the [Ru(C2H3O2)(OH)(H2O)4]⁺ cation in water (octahedral, doublet, ligand bound by 1 carboxyl O; ligand, in any protonation state: acetate) was studied in B3LYP-D4/C-PCM with no outer waters (remark: a structure keeps a stray imaginary mode), where its maximum harmonic vibrational wavenumber equals 3806 cm^-1. the uncharged aqueous species [Sn(H2PO4)(OH)3(H2O)2] (octahedral, singlet, ligand bound by 1 phosphoryl O, protonated at phosphoryl O ×2; ligand, in any protonation state: phosphate) was studied in B3LYP-D4/C-PCM with no outer waters, where its maximum harmonic vibrational wavenumber equals 3794 cm^-1. Within B3LYP-D4/C-PCM with no outer waters, the [Cu(C2H4NO2)(H2O)3]⁺ cation in water (square pyramidal, doublet, ligand bound by 1 O on N and 1 carbonyl O, protonated at amide N; ligand, in any protonation state: acetohydroxamate) is found to have a maximum harmonic vibrational wavenumber of 3835 cm^-1. C6H7O7⁻(aq) (singlet, protonated at alcohol O and carboxyl O ×2; ligand, in any protonation state: citrate) was studied in B3LYP-D4/C-PCM with no outer waters, where its maximum harmonic vibrational wavenumber equals 3696 cm^-1. Within B3LYP-D4/C-PCM with no outer waters, C5H10NO2(1+) (solvent: water) (singlet, protonated at amine N and carboxyl O; ligand, in any protonation state: L-prolinate) is found to have a maximum harmonic vibrational wavenumber of 3685 cm^-1. Within B3LYP-D4/C-PCM with no outer waters, aqueous [ReO3(OH)(H2O)] (distorted trigonal bipyramidal, singlet) is found to have a maximum harmonic vibrational wavenumber of 3816 cm^-1. Within B3LYP-D4/C-PCM with no outer waters, aqueous CH3O3S⁻ (singlet; ligand, in any protonation state: methanesulfonate) is found to have a maximum harmonic vibrational wavenumber of 3170 cm^-1. Within B3LYP-D4/C-PCM with no outer waters, NbOF4(H2O)⁻ (aq) (distorted octahedral singlet complex) is found to have a maximum harmonic vibrational wavenumber of 3833 cm^-1.